First-principles data

| crystal | symmetry | method | formation enthalpy [eV atom⁻¹] |
|---|---|---|---|
| trigonal Ni2Zn2Nb2O9 | P-3c1, No. 165 | PBE+U | -2.21 |
| trigonal Cu2InScO4 | P-3m1, No. 164 | GGA-PBEsol | -1.77 |